r2SCAN run on amorphous phase of InGaZnO4 (3 K/ps quench), Ga atom (bonded to 4 O; 3.08 Å from the defect) at interstitial H (charge -1; as H on metal; nearest metals Zn at 1.8 Å, In at 2.0 Å, Zn at 2.1 Å, Ga at 3.1 Å and Ga at 3.4 Å) (remark: such values missed their lab check; a learned potential made the glass; usually not the lowest form at this charge; includes a lasting rearrangement of the glass) finished: ⁷¹Ga quadrupolar coupling constant C_Q = -17.5 MHz, electric field gradient asymmetry parameter = 0.77